Computed values

- LaPdBi (F$\bar{4}$3m, No. 216): PBE+D3 isotropic shear modulus 35.5 GPa, isotropic Young's modulus 92.5 GPa, isotropic Poisson's ratio 0.302, elastic constant C11 138 GPa, elastic constant C12 48.1 GPa, elastic constant C13 48.1 GPa [observed: Young's modulus 83 GPa (half-Heusler, polycrystal, spark plasma sintered, PEM)]